Q: What does r²SCAN+rVV10 give for La3CoBi (space group Cmmm)?
A: The formation energy is -0.52 eV/atom.

Task: estimate the r2SCAN result for VNi14Sb (vanadium nickel antimonide) (space group No. 123).
Answer: formation energy -0.03 eV/atom

Q: What does r²SCAN+rVV10 give for ZnInSb (zinc indium antimonide) (space group No. 62)?
A: The formation energy is 0.00 eV/atom.

Q: What does r2SCAN give for intermetallic Zr3IrCu2Al3 (space group No. 189)?
A: The formation energy is -0.67 eV/atom.

Task: estimate the r2SCAN result for Ti2Ta2Mo (space group C2/m).
Answer: formation energy -0.05 eV/atom

Q: What does r²SCAN+U give for FeV(PO4)2 (space group No. 1)?
A: The formation energy is -2.37 eV/atom.

Task: estimate the r2SCAN result for Sc3TlB (space group Pm-3m).
Answer: formation energy -0.44 eV/atom

Task: estimate the r2SCAN result for intermetallic Sc7Bi (space group No. 225).
Answer: formation energy -0.14 eV/atom

Task: estimate the r2SCAN result for P2SeO7 (space group No. 205).
Answer: formation energy -1.58 eV/atom

Q: What does r2SCAN give for intermetallic Ca2Zn3Ga2 (space group No. 12)?
A: The formation energy is -0.37 eV/atom.

Task: estimate the r2SCAN result for intermetallic LaYCo3 (space group No. 63).
Answer: formation energy -0.03 eV/atom

Q: What does r2SCAN give for Nb3Cr2Mn7 (space group R-3m)?
A: The formation energy is 0.14 eV/atom.

Q: What does r2SCAN give for PbMgPuO6 (lead magnesium plutonium oxide) (space group No. 163)?
A: The formation energy is -2.08 eV/atom.

Q: What does r²SCAN+rVV10 give for La4BiSbN (space group No. 63)?
A: The formation energy is -1.27 eV/atom.

Task: estimate the r2SCAN result for C40 NbSi2 (space group No. 180).
Answer: formation energy -0.54 eV/atom
When it is measured, the formation enthalpy is -138 kJ/mol, or -0.477 eV/atom (298 K).

Q: What does r²SCAN+rVV10 give for TlCaAcCl6 (thallium calcium actinium chloride) (space group No. 163)?
A: The formation energy is -2.42 eV/atom.